Computed values

With r2SCAN+rVV10, we obtain for the (310) surface of RbAgMoS₄ (I4̄) (remark: may be polar) a specific surface energy of 0.31 J m-2.
Calculations on the (100) surface of Cu2Sb-type manganese aluminum germanide (P4/nmm) with DFT (r2SCAN) yield a specific surface energy of 1.30 J m-2.